Calculated properties

pyridine adsorbed on fluorinated monoclinic ZrO2(001), with 7.5 bridging F per nm², associative (non-dissociative) adsorption at 0.93 nm⁻² by r2SCAN+rVV10 → adsorption-induced deformation energy of the surface 0.26 eV, ΔE_def of the adsorbate 0.02 eV, adsorbate-surface interaction energy E_int at the adsorbed geometry -1.81 eV, Ec^nl contribution to E_ads -0.37 eV